CaLa5Au6 in No. 71, (100) surface, 7.9 Å film by HSE06 hybrid DFT -> calculated VBM–CBM gap 0.0 eV
Zr4Zn2S in No. 12, (100) surface, 4.4 Å film by HSE06 hybrid DFT -> calculated VBM–CBM gap 0.0 eV
LaNiIn in No. 189 by HISS -> calculated VBM–CBM gap 0.0 eV
YSc2S3 in No. 164, (10-10) surface, 12.9 Å film by HSEsol+SOC -> calculated VBM–CBM gap 0.0 eV
InGa3N2Sb2 in No. 8, (010) surface, 9.5 Å film by HSE06 hybrid DFT -> calculated VBM–CBM gap 1.0 eV
Pd5Al2 in C2/c, (001) surface, 7.1 Å film by r²SCAN+SOC -> calculated VBM–CBM gap 0.0 eV
Ba3MoO6 in C2/m, (010) surface, 12.1 Å film by HISS (remark: doubtful: the cells may differ in a second way, such as a distortion that only some of them made, so their differences needn't come from the stated change) -> calculated VBM–CBM gap 4.4 eV
P2WO8 in P-3m1, sheet, 2 layers by optB86b-vdW -> calculated VBM–CBM gap 1.7 eV